scandium monogermanide (ScGe) (space group Cmcm) by r²SCAN -> r2SCAN square-wire resistivity ρ (w = 8 nm, T = 300 K) 16.9 μΩ·cm
β-molybdenum monoboride by r²SCAN -> r2SCAN square-wire resistivity ρ (w = 8 nm, T = 300 K) 17.8 μΩ·cm
CoIn3 (space group P42/mnm) by r²SCAN -> r2SCAN square-wire resistivity ρ (w = 8 nm, T = 300 K) 82.2 μΩ·cm